According to a mean-field microkinetic model on rev-vdW-DF2 (worse than guessing on published processes), thermal ALD of Ru on Ru(0001) using Ru(MeCp)2 followed by H2O (doses: 10 Pa for 2 s then 100 Pa for 10 s, with 5 s purges) (remark: this model missed its lab check; the model has no sink for the precursor's carbon, so any that stays limits growth; rests on which adsorbates are assumed to crowd each other; the precursor may go on decomposing, so the real window may end far lower; the film may be impure) has a lowest temperature of the ALD window (scanned from 50 to 400 °C) of 325 °C.

According to a mean-field microkinetic model on RPBE//rev-vdW-DF2 (worse than guessing on published processes), ABC-type thermal ALD of Rh on Rh(111) (A = CpRh(CO)2, B = O2, C = CH3OH) (doses: 10 Pa for 2 s then 100 Pa for 10 s then 100 Pa for 10 s, with 5 s purges) (remark: this model missed its lab check; depends on steps whose barriers are unknown; the model has no sink for the precursor's carbon, so any that stays limits growth) has a lowest temperature of the ALD window (scanned from 50 to 400 °C) of 225 °C.